DFT results

tetragonal Cs2Ca2BiSb (#99) | r²SCAN+rVV10 | hole eff. mass (ab plane): 3.2 m₀ | hole effective mass along c: 5.3 m₀